DFT results

Within r2SCAN, a Sc₂ZrWOs₄(113) slab (P4/mmm) is found to have a workfunction of 4.00 eV.
Mn₁₁Pd₂₁ (P4/mmm) was studied in r2SCAN, where its ρ_calc equals 9.92 g cm⁻³, its energy relative to the most stable decomposition products equals 22 meV per atom, its cohesive energy equals 4.24 eV/atom and its density of states at the Fermi energy equals 0.45 per eV per atom.
Ca₄H₅(NH)(NH₂) (Cm) was studied in r2SCAN, where its formation energy per atom equals -0.68 eV/atom.
a ReRu₂Ir(001) slab (Cmcm) was studied in r2SCAN, where its surface energy equals 2.98 J/m².
spinel ZnSc₂Se₄ (temperature: 300, carriers: electrons, doping: 19) was studied in strained cells' stresses (r2SCAN+rVV10), where its longitudinal elastic modulus (AMSET input) equals 110 GPa.
Within r2SCAN+rVV10, α-GaAsO₄ is found to have a conduction-band density of states effective mass of 0.42 mₑ, a m*_DOS,h of 26.44 mₑ, a minimum CB to CB+1 separation ΔE_min around the CBM of 1.36 eV, an electron effective mass in the lightest direction of 0.39 mₑ, a maximum directional electron effective mass of 0.44 mₑ and an energy separation between the CBM and the opposite-spin conduction band edge of 0.00 eV.
Within r2SCAN, NaZr₈TaC₈Sb₂ (P31m) is found to have a magnetic moment per atom of 0.00 μ_B/atom.
YAuTe₂ (P3m1) was studied in r2SCAN, where its magnetic moment per atom equals 0.00 μ_B/atom.